First-principles data

[PBE] (10-10) hcp Al surface, 14.8 Å thick layer: surface energy σ = 0.8 J m⁻²; vs measured: Al (Fm-3m): mean surface energy 0.98 J/m² (crystal-vapor)
[PBE] (110) tetragonal CrAu4 surface (space group I4/m, no. 87), 4.6 Å thick layer: surface energy σ = 0.9 J m⁻²
[PBE] (001) monoclinic RbBSe3 surface (space group P21/c, no. 14), 5.9 Å thick layer (remark: doubtful: it includes the strain energy of another functional's geometry): surface energy σ = 0.2 J m⁻²
[PET-OMat-S (machine-learned potential)] (010) orthorhombic PdPt5Ge3 surface (space group Amm2, no. 38), 5.9 Å thick layer: surface energy σ = 1.2 J m⁻²
[PBE] (110) cubic Li3As surface (space group Fm-3m, no. 225), 6.5 Å thick layer: surface energy σ = 0.7 J m⁻²
[PBEsol] (110) tetragonal MgZrRuIn surface (space group P4mm, no. 99), 4.6 Å thick layer: surface energy σ = 1.4 J m⁻²
[revPBE] (110) tetragonal ZrTi2N2O surface (space group I4mm, no. 107), 8.7 Å thick layer (remark: doubtful: it includes the strain energy of another functional's geometry): surface energy σ = 0.9 J m⁻²
[r2SCAN] (0001) hexagonal Ag3As surface (space group P63/mmc, no. 194), 9.6 Å thick layer (remark: doubtful: it includes the strain energy of another functional's geometry): surface energy σ = 0.7 J m⁻²
[PBEsol] (100) tetragonal CdBe4Se5 surface (space group I-4m2, no. 119), 3.7 Å thick layer: surface energy σ = 0.4 J m⁻²
[PBE] (11-20) trigonal In2AlSb2As surface (space group P3m1, no. 156), 6.6 Å thick layer (remark: doubtful: it includes the strain energy of another functional's geometry): surface energy σ = 0.4 J m⁻²
[MS2] (110) rocksalt PbTe surface, 11.6 Å thick layer (remark: doubtful: it includes the strain energy of another functional's geometry): surface energy σ = 0.4 J m⁻²
[PBE] Cs5ClBr4 (space group I4/m), (100) surface, 11.3 Å film (remark: doubtful: it includes the strain energy of another functional's geometry): surface energy σ = 0.1 J m⁻²
[PBEsol] ZrTiSi2 (space group Pmn21), (100) surface, 3.7 Å film: surface energy σ = 2.1 J m⁻²
[PET-OMat-S (machine-learned potential)] (110) beta-SrSi2 surface, 6.2 Å thick layer: surface energy σ = 0.6 J m⁻²
[PBE] In5GaAs6 (space group Cm), (010) surface, 6.5 Å film: surface energy σ = 0.5 J m⁻²
[PET-OMat-S (machine-learned potential)] (100) monoclinic InGaAlN3 surface (space group P21, no. 4), 9.8 Å thick layer: surface energy σ = 1.8 J m⁻²